Pd5Au2Sn (I4/mmm, No. 139); r2SCAN meta-GGA; abs. cross section per particle volume (small sphere in water, 400–700 nm) 18 μm²/μm³; abs. cross section per particle volume (small sphere in water, 700–1350 nm) 3.6 μm²/μm³
ScZrPt2Sn2 (R3m); r2SCAN meta-GGA; abs. cross section per particle volume (small sphere in water, 400–700 nm) 5.9 μm²/μm³; abs. cross section per particle volume (small sphere in water, 700–1350 nm) 4.9 μm²/μm³
Hf2RhZn (P4/mmm, No. 123); r2SCAN meta-GGA; abs. cross section per particle volume (small sphere in water, 400–700 nm) 17 μm²/μm³; abs. cross section per particle volume (small sphere in water, 700–1350 nm) 5.7 μm²/μm³
Zr2IrPd (P21/m); r2SCAN meta-GGA; abs. cross section per particle volume (small sphere in water, 400–700 nm) 13 μm²/μm³; abs. cross section per particle volume (small sphere in water, 700–1350 nm) 5.3 μm²/μm³